First-principles data

| Compound | Symmetry | System | Method | Result |
|---|---|---|---|---|
| orthorhombic PbGe2 | Imm2 | - | PBEsol | lowest optical phonon at the zone centre (negative if imaginary) 32.81 cm⁻¹ |
| monoclinic Ta4NiIr7 | C2/m | biaxially strained by +1% in the (001) plane | PET-OMat-S (machine-learned potential) | volume 15 Å³/atom |
| tetragonal Ga4PAsSb2 | I-4 | - | LDA | mean electron effective mass 0.03 m_e |
| cubic Fe3PdO | Pm-3m | - | MS-PBEl | formation energy -0.2 eV/atom |